Simulation summary

| Crystal | Case | Theory | Remark | Thermochemical threshold at 0 K [eV] |
|---|---|---|---|---|
| gas-phase dissociative ionization e⁻ + GeCl2(NCMe) → GeCl2 + MeCN⁺ + 2 e⁻ | NCMe: acetonitrile | PBE0-D3(BJ)//ωB97X-D3(BJ) | not checked against measurements | 12.28 |